Computed values

otherwise clean InP(001)-2×4 with mixed dimers, reaction CH3* → CH3(g) (desorption of a radical) at a surface In atom, a neighbouring P bears nothing, 2.77 nm² cell by r2SCAN+rVV10 (remark: not checked against measurements) => desorption energy 1.11 eV
β2(2×4) reconstruction of otherwise bare GaAs(001), reaction CH3* → CH3(g) (desorption of a radical) at a surface As atom, a neighbouring As bears nothing, the dimer is a top one, 2.55 nm² cell by HSE06-D3(BJ)//r2SCAN+rVV10 (remark: not checked against measurements) => desorption energy 1.55 eV
otherwise H-covered AlN(0001), reaction C2H5* → C2H5(g) (desorption of a radical) at a surface Al atom, H on three top atoms in four, a neighbouring Al bears H, 1.00 nm² cell by rev-vdW-DF2//r2SCAN+rVV10 (remark: not checked against measurements) => desorption energy 3.68 eV
H-covered GaN(0001)-2×2 with N adatoms, reaction H* → H(g) (desorption of a radical) at a surface N adatom, 1.05 nm² cell by RPBE//r2SCAN+rVV10 (remark: not checked against measurements) => desorption energy 4.66 eV
otherwise H-covered 4H-SiC(000-1) with bilayer steps, reaction CH3* → CH3(g) (desorption of a radical) at a surface Si atom at a step's edge, a neighbouring Si bears H, 2.62 nm² cell by RPBE//r2SCAN+rVV10 (remark: not checked against measurements) => desorption energy 3.08 eV
otherwise clean GaP(001)-2×4 with mixed dimers, reaction H* → H(g) (desorption of a radical) at a surface Ga atom, a neighbouring P bears nothing, 2.36 nm² cell by RPBE//r2SCAN+rVV10 (remark: not checked against measurements) => desorption energy 1.54 eV
otherwise H-terminated 4H-SiC(000-1) with bilayer steps, reaction Cl* → Cl(g) (desorption of a radical) at a surface Si atom at a step's edge, Si-H at a neighbouring site, 2.62 nm² periodic surface cell by rev-vdW-DF2//r2SCAN+rVV10 (remark: not checked against measurements) => desorption energy 4.79 eV